Computed values

We ran HSE06 on r²SCAN geometries on an O atom (bonded to 1 In, 1 Ga and 1 Zn; 3.86 Å from the defect) at interstitial H (charge -1; as H on metal; nearest metals In at 1.9 Å, In at 2.2 Å, Ga at 2.6 Å, Ga at 2.6 Å and Zn at 2.8 Å) in InGaZnO4 in the amorphous phase (remark: such values missed their lab check; a learned potential made the glass; usually not the lowest form at this charge) and found that its C_Q(¹⁷O) is 4.29 MHz. When an O atom (of a hydroxyl; neighbours Zn at 2.05 Å (which has 5 O), Zn at 2.11 Å (5 O), In at 2.23 Å (5 O); H at 0.976 Å; 0.98 Å from the defect) at interstitial H (charge -1; as a hydroxyl; nearest metals Zn at 2.5 Å, Zn at 2.6 Å, Ga at 2.7 Å, In at 2.8 Å and Ga at 3.0 Å) in amorphous oxide with a metal composition of In:Ga:Zn = 2:1:1 is calculated with r2SCAN (remark: such values missed their lab check; a learned potential made the glass; the structure isn't a minimum in HSE06; metals trap two of the electrons, and in HSE06 such forms are almost never as stable as charge +1; includes a lasting rearrangement of the glass), the C_Q(¹⁷O) is -5.47 MHz and the asymmetry ηQ of the quadrupole coupling tensor is 0.49.